Simulation summary

crystal, method, remark, nearest Ru neighbor distance at the minimum-energy binding site [angstrom], "vertical adatom height in the most favourable adsorption site, referenced to the clean surface's outermost atom [angstrom]", Bader charge at the lowest-energy site [e], magnitude of the adatom's Hirshfeld magnetic moment (spin only) at the lowest-energy site [μ_B]
single copper adatom on the (0001) surface of ruthenium with quarter-monolayer oxygen coverage, r2SCAN+rVV10, the slab's magnetism may be an artefact; the added element's arrangement is assumed, 2.50, 0.88, 0.19, 0.00